Calculated properties

orthorhombic CoMgNi (space group Amm2) by r²SCAN -> largest local moment 1.86 μB, μ_0M_s 0.59 T, Fermi-level spin polarization magnitude 42 %, energy by which FM order is favored over the best competing order 20 meV per magnetic atom
tetragonal AlCo4Mn3 (space group I4/mmm) by r²SCAN -> largest local moment 3.01 μB, μ_0M_s 1.54 T, Fermi-level spin polarization magnitude 89 %, energy by which FM order is favored over the best competing order 95 meV per magnetic atom